DFT results

When the transition state of the gas-phase silylation MgCp2 + SiH4 → Mg(SiH3)Cp + CpH (singlet path) is calculated with ωB97X-D3(BJ), the breaking Mg–C bond length is 2.40 Å, the breaking-bond Mg-C MBO is 0.77, the breaking H–Si bond length is 1.90 Å, the breaking-bond H-Si MBO is 0.48, the forming Mg–Si bond length is 2.68 Å and the Mayer bond order of the forming Mg-Si bond is 0.43.
We ran DD-r2SCAN on a complex of substitutional Ga on the Al site and substitutional La on the Al site in alpha-Al2O3 (space group R-3c) (in its lowest form at each charge) (remark: not checked against measurements) and found that its relaxation volume in charge state +1 with the Fermi level at the valence band maximum is 21.6 Å^3 and its relaxation volume (charge state +1, electron reservoir at the CBM) is 29.6 Å^3.
When gaseous AuCl3 (name: gold trichloride) is calculated with r2SCAN-D4//ωB97X-D3(BJ), the adiabatic electron affinity (EA_a) is 4.36 eV.
When the aqueous cleavage of the Ge-O bond of GeH(SiH3)2-OH (a cluster model of SiGe) by OH⁻ (3 further explicit waters, etchant at 1 mol/L, associative path) is calculated with B3LYP-D4/C-PCM (remark: this method missed its lab check), the Gibbs free energy increase at 25 °C between the two points that define the ωB97M-V barrier is 41.2 kJ/mol.
We ran RPBE//r2SCAN+rVV10 on the reaction O-GaEt2* + H2O2 → O-GaEt(OEt)* + H2O (oxidant's insertion; following O-H* + GaEt3 → O-GaEt2* + C2H6; the grafted Ga is bonded to one O and one OH of the surface) on (101)-oriented alpha-cristobalite SiO2 with a silanol number of 4.9 OH/nm2 (all single silanols) (1.63 nm² cell) (remark: not checked against measurements; a higher saddle may lie on the way; the saddle covers only a later part of the step; the saddle covers only part of the step) and found that its reverse activation energy relative to the adsorbed products is 0.15 eV.
When an O atom (bonded to 1 In and 2 Ga at 1.82 to 2.13 Å) in non-crystalline InGaZnO4 formed by cooling at 3 kelvin per picosecond (defect-free, quenched sample 6) is calculated with r2SCAN with semicore states (remark: such values missed their lab check; a learned potential made the glass), the ¹⁷O quadrupolar coupling constant C_Q is 5.98 MHz.
When zinc blende AlN with Zn on 12.5% of the cation sites and Ge on 12.5% of the cation sites (stress-free, one quasi-random Al36Zn6Ge6N48 cell) is calculated with DFT (LDA) (remark: the same calculation in HSE06 missed its lab check), the calculated electronic band gap (counting any defect levels) is 2.26 eV.
We ran HISS on Y on Zr's site next to a vacancy of O in HfZrO4 (space group Pc) (on the O site with 1 Hf + 2 Zr neighbours at a mean 2.11 Å, net spin 0 μB at charge +1 and 1 μB at charge 0) (remark: this method missed its lab check) and found that its (+/0) CTL above the VBM is 4.52 eV and its (+/0) CTL below the CBM is 1.98 eV.
We ran r2SCAN+rVV10 on a free-standing (110) film of 6 cation layers cut from rutile (P42/mnm) TiO2 (2×1 cell, bare, doped with 1 Si for Ti per 38 Å² cell, dopants in the middle layers) (remark: not checked against measurements) and found that its solution energy (taking up α-cristobalite and giving off rutile TiO2) is 1.059 eV per Si and its absolute change on doping in the vacuum-level difference between the two faces is 0.17 eV.
When substitutional Sc on the B site in cubic BAs (space group F-43m) (net spin 1 μB at charge +1 and 0 μB at charge 0) is calculated with DFT-r2SCAN (remark: it has rearranged away from the named sites; other motions may carry the capture; one charge would lose its carrier to a band; from an extrapolated curve; such barriers missed their lab check, and real ones can be far lower), the Marcus electron-capture barrier, q = +1 is 0.98 eV.
When a Zn atom (neighbours O at 1.83, 1.85 and 1.94 Å; nearest metal Zn at 2.86 Å; 2.7 Å from the defect) at an O vacancy (charge +2; the missing O was bonded to 1 Ga and 3 Zn; nearest metals Zn at 2.3 Å, Zn at 2.4 Å, Zn at 2.7 Å, Ga at 3.0 Å and Ga at 3.5 Å) in non-crystalline Ga-Zn oxide of metal composition Ga:Zn = 1:2 is calculated with DFT-r2SCAN (remark: not checked against measurements; a learned potential made the glass; without the cell's charged background, about 0.2 eV higher per unit of positive charge; with the core hole its sign may differ), the initial-state chemical shift of the Zn 1s binding energy from its mean in the defect-free film is 1.00 eV and the Zn 1s binding energy shift in the initial-state approximation, relative to the same atom without the defect is 0.71 eV.
When an orthorhombic (Pca2_1) HfO2(001) ferroelectric capacitor with W(110) electrodes at zero bias (8 cation planes thick, bcc W strained to fit the film, abrupt single-domain model, polarization counted from cubic fluorite, with 1 O removed for each outermost cation at its top interface, polarized toward the top interface) is calculated with RPBE on r2SCAN+rVV10 geometries (remark: not checked against measurements), the internal electric field along the film normal (positive along the polarization) is -4.9 MV/cm.
When a vacancy on the Ti sublattice in rutile TiO2 (space group P42/mnm) (net spin 2 μB at charge 0 and 1 μB at charge -1) is calculated with HISS + one-dimensional multiphonon theory with HSE06 coupling (remark: one charge is never the lowest (negative U); one vibration describes it poorly; depends on the cell's size; other routes probably dominate; such values missed their lab check badly, and real capture can be far faster), the σ_n(T = 300 K) for direct multiphonon capture of an electron at a defect of charge 0 is 1.6e-18 cm².
When an ordered monolayer of the thiol C8H18S (R-SH → RS* + ½ H2, R = octyl) on bare Ru(10-10) surface (4.36 molecules per nm², 1 per cell) is calculated with rev-vdW-DF2 (remark: this kind of calculation missed its lab check; such tilts were far too large), the tail tilt angle θ from the surface normal is 42 °.
We ran r2SCAN+rVV10 on the etch step (*Ge)SiH2F + HF(g) + H2O(g) → *GeH + H2O(g) + SiH2F2(g) (HF breaking the last Si-Ge back bond, with H2O as the proton's relay) on Ge(111), with one H on each top Ge atom (1.25 nm² cell) (remark: its k-points omit Γ, so the gap may be too wide) and found that its HOMO level of the slab before the etch step (E_vac = 0) is -4.78 eV, its E_LUMO − E_vac of the slab before reaction is -3.30 eV, its highest occupied eigenvalue of the reacted slab, referenced to the vacuum level, with no gas-phase products present is -4.69 eV and its vacuum-aligned lowest unoccupied level of the product slab, free of gaseous products is -3.20 eV.
We ran rev-vdW-DF2//r2SCAN+rVV10 on the reaction HBr(g) → HBr(surface, split or whole) on rearranged bare monoclinic ZrO2(001) after adsorption of 5.6 HBr/nm² (1.07 nm² cell) (remark: not checked against measurements; a rebuilt layer, which a real surface needn't reach) and found that its mean differential reaction energy over the range from zero to this coverage is -1.44 eV and its mean reaction energy between 2.8 nm⁻² and this coverage is -0.99 eV.
When a complex of antisite Si on the N sublattice and substitutional Ti on the Si site in beta-Si3N4 (space group P63/m) (charge 0, spin 1/2, on the N site with 3 Si at a mean 1.73 Å, about Cs symmetry) is calculated with DFT-HSE06, the integrated spin density summed over all N sites is 0.08 electrons, the integrated spin density summed over all Si sites is 0.05 electrons and the integrated spin density summed over all Ti sites is 0.87 electrons.
When the product complex of the gas-phase protolysis Sc(acac)3 + HCl → Sc(acac)2Cl + Hacac (singlet; Hacac: acetylacetone (enol), acac: acetylacetonate) is calculated with ωB97X-D3(BJ), the d(Sc–O) for the bond broken by the reaction is 2.20 Å, the Mayer bond order for the scandium–oxygen bond that undergoes cleavage in the reaction is 0.29, the d(H–Cl) for the bond broken by the reaction is 3.79 Å, the Mayer bond order for the hydrogen–chlorine bond that undergoes cleavage in the reaction is 0.00, the Sc–Cl distance (bond formed in the reaction) is 2.40 Å and the bond order (Mayer) of the Sc–Cl bond formed on going from reactants to products is 0.89.
When O-site F in amorphous Ga-Zn mixed oxide ([Ga]:[Zn] = 2:1) (at an O site originally bonded to Ga at 1.80 Å, Ga at 1.84 Å, Zn at 2.13 Å, Fermi level at the conduction band minimum, against ½F2 and ½O2) is calculated with HSE06 (relaxed in HSE06) (remark: a learned potential made the glass; not checked against measurements; one site in one model), the formation energy at charge +1 is -0.40 eV.
We ran one-shot HSE06 on r2SCAN+rVV10 orbitals and geometries on an isolated slab with 6 metal-atom layers built from bulk antipolar Pbca ZrO2 in the (001) orientation (indexed on a 10.1 × 5.3 × 5.1 Å cell, bare, doped with 2 Gd for Zr and 1 O vacancy per 53 Å² cell, dopants in the outermost cation layer) (remark: not checked against measurements; includes a lasting rearrangement of the host) and found that its energy of solution of bixbyite Gd2O3 with formation of monoclinic ZrO2 is -0.298 eV per Gd.
When an O atom (bonded to 3 In at 2.01 to 2.15 Å) in amorphous InGaZnO_x (In/Ga/Zn molar ratio 3/1/1) (defect-free, quenched sample 5) is calculated with LAK on r2SCAN geometries (remark: such values missed their lab check; a learned potential made the glass), the ¹⁷O quadrupolar coupling constant C_Q is 4.12 MHz.
We ran DFT (LDA) on polar orthorhombic (Pca21) HfO2 with Ca on 6.25% of the cation sites and compensating vacancies on 3.12% of the O sites ((001) film at -2% biaxial strain, one quasi-random Hf30Ca2O62 cell, uniform polarization reversal with the polar and spacer layers swapping roles) (remark: not checked against measurements) and found that its polarization switching barrier is 70.5 meV per formula unit, its energy difference between the reversed and initial states at fixed dopant positions is 57.5 meV per formula unit and its switched charge density along c divided by two (P_s) is 53.7 μC cm⁻².
When the band of the antisymmetric Mo-C stretch of CH2 bonded to three Mo (one mode per cell) at the reacting site after the step Me* → CH2* + H* (earlier: Me is adsorbed alone) on bare Mo(110) (1.1 nm² cell) is calculated with rev-vdW-DF2 (remark: not checked against measurements; the product may have lower forms), the out-of-plane IR intensity per cell is 0.1 km/mol.
We ran DFT-r2SCAN on Pt on In's site in InAl3As4 (space group P-43m) (an ordered alloy) and found that its Bader charge of the Pt atom in charge state +2 is -0.28 e, its Bader charge of the Pt atom in charge state -2 is -0.46 e and its Bader charge of the Pt atom in charge state -3 is -0.93 e.